DFT results

zinc lead selenide Zn₃PbSe₄ [Pm-3m]; HISS (remark: doubtful: the cell and its end members may not have kept one structure); energy of mixing from PbSe and ZnSe in the Fm-3m structure 149.6 meV/atom
intermetallic RhAl₅ [I4/mcm], Ge_Al defect (2-fold site), site fraction 1/20; LDA; density of states within about 0.4 eV of the Fermi level 0.300 states/eV per atom
scandium hafnium carbide ScHf₅C₆ [C2/m], vanadium on the hafnium site (site 1 of 3), site fraction 1/20; r²SCAN; substitution energy 1.5 eV
MnAl5Cd [Ama2]; PBEsol+DMFT; largest lasting moment of a d shell in the paramagnet 0.550 μB; largest instantaneous moment of a d shell 1.992 μB; mass enhancement of the quasiparticles 1.314
L12 PdCu₃ [Pm-3m], Ir_Cu defect, site fraction 1/24; HSE (remark: doubtful: it includes the strain energy of another functional's geometry); substitution energy 1.2 eV
strontium aluminum antimonide Sr₆AlSb₂ [P-62m], (10-10) face, 22.4 Å thick film; BLYP; work function 0.9 eV
Ti2Ru [Cmcm]; r²SCAN; density of states within about 0.4 eV of the Fermi level 0.723 states/eV per atom
Br6 Cd1 Sb1 Tl1 [P312]; r²SCAN; volume 36 Å³/atom
hafnium titanium vanadium silicide HfTi₂VSi₈ [P1], neutral vanadium antisite on the silicon site (next to 2 Hf, 2 Si, 2 Ti and 2 V), 36-atom simulation cell, with respect to the elemental phases; PET-OMAD-S (machine-learned potential); defect formation energy 1.0 eV
SrMgGe [Pnma], P substituting for Ge, 1 in 8; LAK; theoretical gap between filled and empty levels 0.000 eV
Cl3 Mo1 O1 [C2], P_O defect, site fraction 1/6; rVV10 (remark: doubtful: the result may have an error that comes from the set-up or the analysis); largest spin moment on one atom 0.472 μB
B1 Ga1 In1 P3 [Cm], neutral Hᵢ defect, simulation box of 36 atoms; LDA (remark: doubtful: the moment doesn't fit the electron count, so bands are partly filled on this k-mesh); net spin moment of the cell 0.871 μB; largest spin moment on one atom 0.189 μB